Computed values

According to LAK with a full core hole on r²SCAN geometries, an O atom (of a hydroxyl; neighbours Zn at 1.99 Å (which has 4 O), In at 2.18 Å (6 O), Zn at 2.31 Å (5 O); H at 0.978 Å; 0.98 Å from the defect) at interstitial H (charge +1; as a hydroxyl; nearest metals Zn at 2.3 Å, In at 2.5 Å, Zn at 2.6 Å, Ga at 2.6 Å and Zn at 2.8 Å) in InGaZnO₄ (amorphous) (remark: such values missed their lab check; a learned potential made the glass) has an E_onset(with defect) − E_onset(without defect) for the same atom's O K-edge absorption of 1.75 eV and a shift in the center of gravity of the O K-edge absorption relative to the same atom without the defect of 0.74 eV.
According to r²SCAN with half a core hole, an O atom (neighbours Ga at 1.81 Å (which has 4 O), Ga at 1.92 Å (5 O), In at 2.19 Å (6 O); 1.67 Å from the defect) at an O vacancy (charge +2; the missing O was bonded to 3 Ga; nearest metals Ga at 2.0 Å, Ga at 2.1 Å, Ga at 2.2 Å, Zn at 2.7 Å and Zn at 3.1 Å) in amorphous In-Ga-Zn oxide (In:Ga:Zn = 1:2:1) (remark: such values missed their lab check; a learned potential made the glass) has an E_onset(with defect) − E_onset(without defect) for the same atom's O K-edge absorption of 0.65 eV and a shift in the center of gravity of the O K-edge absorption relative to the same atom without the defect of -0.10 eV.